Simulation summary

With SOGGA, we obtain for hexagonal WO3 (space group P6/mmm) (+3.38% shear strain between [1-100] and [0001]) (remark: doubtful) a hole mass (harmonic mean over directions) of 1.849 m_e. Calculations on trigonal Al₃Ga₃As₂Sb₄ (space group P3m1) with SG4 yield a bulk modulus of 57 GPa. Calculations on trigonal Zn₄Mg₄S₇Se (space group P3m1) with DD-RSH-CAM yield a calculated smallest direct gap of 3.790 eV. Calculations on Cd3Al2S5Se (space group R3) with HSE06 yield a volume of 25.0 Å³ per atom. Calculations on ScZrP2 (space group Fd-3m) with MACE-MPA-0 (machine-learned potential) yield a transverse speed of sound in a polycrystal of 4.285 km/s and an elastic Debye temperature of 534.4 K. With r2SCAN, we obtain for Ta3Mo5 (space group Imm2) a density of 12.95 g/cm³, a mean distance to the nearest neighbour of 2.735 Å, a lattice constant a of 3.201 Å, a lattice constant b of 4.517 Å, a lattice constant c of 18.14 Å and a mean distance from the Ta site to its 14 nearest neighbours of 2.962 Å. Calculations on rhombohedral Bi₂CaLi₂Na₂ (space group R-3m) with PBEsol yield a formation energy of -0.60 eV per atom. With r2SCAN, we obtain for orthorhombic Al₂CuIr₂MnZr₂ (space group Fmm2) a formation energy of -0.64 eV per atom.